DFT results

crystal  symmetry  system  theory  remark  EA [eV]
ordered Sn<sub>0.5</sub>Ge<sub>0.5</sub>Se<sub>0.625</sub>Te<sub>0.375</sub>  Pm, no. 6  two-dimensional crystal, thickness of 2 layers  TPSS  doubtful  3.7
InCl3  -  Y substituting for In in a sheet, 1 in 8  HSE03  -  3.9